monoclinic HfO2 in P21/c, Ta dopant on a Hf site neighboring a Zr dopant on a Hf site, charge 0, spin 1/2, about C1 symmetry, nucleus: Hf with 7 O at 2.05 to 2.25 Å, 4.04 Å from the atom with the most spin by HSE06 (remark: hardly checked against measurements for such a metal; the isotropic part lacks core polarization) -> ¹⁷⁷Hf principal hyperfine coupling constant (smallest in magnitude) 5.62 MHz, hafnium-177 hyperfine interaction tensor eigenvalue with the middle absolute value 5.95 MHz, principal component of A(¹⁷⁷Hf) with the largest absolute value 7.39 MHz
HfZrO4 in Pc, La on Zr's site next to W on Hf's site, polar orthorhombic phase, Hf and Zr in alternate (001) planes, charge -1, spin 1, about C1 symmetry, nucleus: Hf with 7 O at 2.02 to 2.26 Å, 3.47 Å from the atom with the most spin by HSE06 (remark: hardly checked against measurements for such a metal; the isotropic part lacks core polarization) -> ¹⁷⁷Hf principal hyperfine coupling constant (smallest in magnitude) 5.06 MHz, hafnium-177 hyperfine interaction tensor eigenvalue with the middle absolute value 5.38 MHz, principal component of A(¹⁷⁷Hf) with the largest absolute value 6.00 MHz